Calculated properties

We ran ωB97M-V//r2SCAN+rVV10 on the reaction Al(acac)* + Hacac(g) → Al(acac)2* + H* (on O) at a top Al atom (originally bonded to 3 O) on bare amorphous Al$_2$O$_3$ surface (cell area 1.11 nm²) (remark: not checked against measurements; a state may be metastable; one patch of a glass that a learned potential made) and found that its reaction energy for uptake of the ligand is -2.13 eV.